First-principles data

1. (101)-oriented alpha-cristobalite SiO2 with 4.9 Q3 Si-OH surface sites per nm², band of the skeletal bend at CH bonded to two C and Mg (mixed with the bend of CH bonded to two C and Mg; the higher in wavenumber of 2 such; 2 modes per cell) at the reacting site after the step O-SiMe3* + MgCp2 → O-Mg(C5H5)* + Si(C5H5)Me3 (earlier: SiMe3(NMe2) binds at O-H and loses NMe2 as HNMe2), A_cell = 1.6 nm²: rev-vdW-DF2 (remark: such values missed their lab check in r2SCAN+rVV10; the product may have lower forms) harmonic wavenumber (intensity-weighted mean) 839 cm-1